First-principles data

[DFT-r2SCAN] InGaZnO₄ (amorphous, quench rate = 3 K/ps), metal with a share of the trapped electrons at an O vacancy (charge 0) (remark: such values missed their lab check, which had only other elements; a learned potential made the glass; some sites may ionize in a larger cell; some sites include a lasting rearrangement of the glass): mean magnitude of the ¹¹⁵In quadrupolar coupling constant C_Q over 18 sites where that atom is In = 259 MHz, lower end of the range of ¹¹⁵In C_Q magnitudes at 18 indium sites = 68 MHz, max. absolute ¹¹⁵In QCC (C_Q, 18 In sites) = 471 MHz, standard deviation (1σ) of the magnitude of the ¹¹⁵In quadrupolar coupling constant C_Q over 18 In sites = 117 MHz, average magnitude of C_Q = e²qQ/h for ¹¹⁵In over the 8 sites with In–O coordination number 4 = 267 MHz, average magnitude of C_Q = e²qQ/h for ¹¹⁵In over the 8 sites with In–O coordination number 5 = 205 MHz
[HSE06 on r2SCAN geometries] amorphous mixed oxide of indium, gallium and zinc in the atomic proportions 2:1:1, metal with a share of the trapped electrons at interstitial H (charge -1; with two electrons trapped on metals) (remark: such values missed their lab check, which had only other elements; a learned potential made the glass; most sites may ionize in a larger cell; some sites aren't minima in HSE06; most sites include a lasting rearrangement of the glass; most sites are probably less stable than at charge +1): mean magnitude of the ¹¹⁵In quadrupolar coupling constant C_Q over 36 sites where that atom is In = 291 MHz, lower end of the range of ¹¹⁵In C_Q magnitudes at 36 indium sites = 125 MHz, max. absolute ¹¹⁵In QCC (C_Q, 36 In sites) = 541 MHz, standard deviation (1σ) of the magnitude of the ¹¹⁵In quadrupolar coupling constant C_Q over 36 In sites = 99 MHz, average magnitude of C_Q = e²qQ/h for ¹¹⁵In over the 9 sites with In–O coordination number 3 = 348 MHz, average magnitude of C_Q = e²qQ/h for ¹¹⁵In over the 20 sites with In–O coordination number 4 = 278 MHz